Simulation summary

According to HSE06 hybrid DFT, an O vacancy with 2 N in place of 2 O beside it near the interface of amorphous HfO2 on amorphous In2O3 (1.3 Å into the amorphous In2O3 from interface 1) (remark: one site in one model; a nearby site is lower; a lower state of another sort isn't counted; a lower structure may be missing; not checked against measurements) has a passivation energy relative to N2 and O2 molecular reservoirs (negative = exothermic), EF at midgap of amorphous In2O3 of 7.80 eV. According to r2SCAN meta-GGA, an O vacancy with 2 N in place of 2 O beside it near the interface of amorphous Al2O3 on bixbyite In2O3(001) (depth in a-Al2O3 = 0.1 Å, relative to interface 1) (remark: one site in one model; a nearby site is lower; a lower state of another sort isn't counted; a lower structure may be missing; includes a wider rearrangement of the stack; not checked against measurements) has a passivation reaction energy (negative if exothermic) exchanging atoms with N2 molecules and O2 molecules (Fermi level at mid-gap of bixbyite In2O3) of 8.47 eV. According to HSE06 hybrid DFT, an O vacancy whose neighbors include 2 N in place of 2 O, near the interface of a-SiO2 on a-InGaZnO4 (depth in a-InGaZnO4 = 0.8 Å, relative to interface 1) (remark: one site in one model; a lower structure may be missing; includes a wider rearrangement of the stack; an unsure charge correction; not checked against measurements) has a passivation energy relative to N2 and O2 molecular reservoirs (negative = exothermic), EF at midgap of amorphous InGaZnO4 of 7.19 eV. According to HISS, an O vacancy whose neighbors include 2 N in place of 2 O, near the interface of a-Al2O3 on a-InGaZn4O7 (depth in a-Al2O3 = 0.1 Å, relative to interface 1) (remark: one site in one model; a nearby site is lower; a lower state of another sort isn't counted; a lower structure may be missing; the defect moves or rebonds away from this site; includes a wider rearrangement of the stack; not checked against measurements) has a passivation energy relative to N2 and O2 molecular reservoirs (negative = exothermic), EF at midgap of amorphous InGaZn4O7 of 6.19 eV.